Computed values

Within derived from HSE06, and from the study of self-trapping (r2SCAN, with the carrier's self-interaction removed), with any spin-orbit correction, sodium cyanate (R3m) is found to have a computed conduction band minimum relative to the small hole polaron level, with any spin-orbit correction to Eg of 4.37 eV.
Within r2SCAN, ZnSb2O4 (P42/mbc) is found to have an elastic shear modulus of 18 GPa and a modulus of elasticity of 49 GPa.
Mg₃Se₂S (P3̄m1) was studied in r2SCAN+rVV10, where its bulk elastic modulus equals 72 GPa.
Within r2SCAN+rVV10, Cd2SiCAs4 (I-4) is found to have a volume of 20.9 Å^3/atom.
Within r2SCAN, the (010) surface of Li2PtO2 (Immm) is found to have an E_surf of 0.76 J/m².
Within r2SCAN, the (10-11) surface of Lu2CoRu3 (R-3m) is found to have an E_surf of 2.19 J/m².
HgCdSeS (R3m) was studied in HSE06+D3, where its magnetization M equals 0.00 μ_B/atom.
Within r2SCAN, VMn (Pm3̄m) is found to have a bulk elastic modulus of 89 GPa.
Within the study of doping limits (r2SCAN, against HSE06's band edges), Si19Te8 (R3c) is found to have an upper limit of the Fermi level under n-type doping, measured down from the CBM of 0.542 eV.
Within PBE0, TbMg₄O(BO₃)₃ (Cm) is found to have a theoretical density of 4.06 g/cm3 and a decomposition energy ΔEd (compound minus competing phases) of 51 meV atom⁻¹.
Within r2SCAN, the (111) face of Er₂CuGe₆ (Amm2) is found to have an E_surf of 0.94 J/m².
Sc4MgRh (F-43m) was studied in r2SCAN, where its volume equals 22.2 Å^3/atom.
Within r2SCAN, Hf₃O₃N₂ (Cmcm) is found to have an elastic shear modulus of 83 GPa and a modulus of elasticity of 218 GPa.
Within r2SCAN, Zr₁₆B (P3̄m1) (NM calculation) is found to have a volume of 22.8 Å^3/atom.
Within the study of a defect (r2SCAN, against HSE06's band edges, with one trapped carrier's self-interaction removed), substitutional K on the Ra site in Ra₃Te₂O₉ (P6₃/mmc) is found to have a mid-gap defect formation energy in the most favourable chemical-potential limit of 0.57 eV.
Y₃AlO₆ (Cmc2₁) was studied in r2SCAN, where its theoretical density equals 4.96 g/cm3, its decomposition energy ΔEd (compound minus competing phases) equals 15 meV atom⁻¹ and its cohesive energy Ec equals 7.04 eV per atom.
NaPt₄S₈ (R3̄m) was studied in r2SCAN, where its bulk elastic modulus equals 32 GPa.
Zr₃TiCu₂ (Fd3̄m) was studied in r2SCAN, where its volume equals 18.1 Å^3/atom.
Li₄BaMg₂ (Cmmm) (face: (0 1 0)) was studied in r2SCAN+rVV10, where its γ_(010) for the most stable termination equals 0.34 J/m² and its (010) work function for the energetically most favorable termination equals 2.30 eV.
Sc₃₁MoAg₃₂ (Im3̄m) was studied in r2SCAN, where its bulk elastic modulus equals 89 GPa.
Within r2SCAN, the (100) face of Sc₆Cu₂O (P2₁/c) is found to have an E_surf of 1.60 J/m².
orthorhombic BaSi2 (Pnma) was studied in r2SCAN, where its magnetization M equals 0.00 μ_B/atom.
Within r2SCAN+rVV10, Cs2Ag2TiTe4 (C222) is found to have a volume of 35.2 Å^3/atom.
Interstitial H in LiCaSb (Pnma) was studied in r2SCAN+rVV10, against HSE06's band edges, where its ionization energy of the deepest defect level, measured from the nearer band edge equals 0.02 eV, its donor ionisation energy (EC − ED) equals 1.15 eV, its acceptor level position above Ev equals 0.02 eV and its ΔE_form(H_i, q = +1) at the VBM equals 1.51 eV.
The (010) face of trinickel boride (Pnma) (NM calculation) was studied in LDA, where its WF equals 4.70 eV.
Within r2SCAN, Zr₂Ru (Fd3̄m) is found to have a formation energy of -0.37 eV per atom.
Within r2SCAN, the (111̄) face of Ba₃Ca₂Si₂N₆ (C2/c) is found to have an E_surf of 0.76 J/m².
Y2PtSn (P21/m) was studied in r2SCAN, where its magnetization M equals 0.00 μ_B/atom.
In3AlO6 (R-3) was studied in r2SCAN, where its formation energy equals -2.20 eV per atom.
Within r2SCAN, interstitial Se in V4GaC3 (P63/mmc) is found to have a binding energy (BE) of one additional Se atom of -4.28 eV, a ΔV_rel(Se_i) of 20.7 Å^3 and a net cell magnetic moment change ΔM for one added Se atom of 0.00 Bohr magnetons.
strontium gallate (P6₃22) was studied in r2SCAN+rVV10, where its magnetization M equals 0.00 μ_B/atom.
Within RPBE, the (111) surface of IrO2 (Pa-3) is found to have a Cl adsorption energy (RPBE) of -0.02 eV.